Crystal & Case & Functional & Remark & Ground-state partial charge on Ni from Bader analysis [e] & Bader charge on core-ionised Ni, counting the hole's positive charge [e] \\
\hline
clean NiSi(010) surface (indexed in Pnma with b as the shortest axis) & surface Ni atom (bonded to H and 5 Si, and to Ge of the adsorbate; 0.2 Å above the adsorbate-free surface's top heavy atom) beside intact adsorbed GeH4, surface coverage 0.89 nm⁻² & r²SCAN on r²SCAN+rVV10 geometries & the thin slab distorts; the surface is metastable, as it has a lower form; partly dissociated, with a bond stretched by over 18%; at best metastable, as a reacted form is lower & -0.14 & 0.16 \\
bare NiAl (110) substrate & surface Ni atom (bonded to 6 Al and 4 Ni, and to Ti of the adsorbate; 0.1 Å below the adsorbate-free surface's top heavy atom) beside intact adsorbed TiBr4, surface coverage 1.08 nm⁻² & r²SCAN on r²SCAN+rVV10 geometries & - & -2.07 & -1.40 \\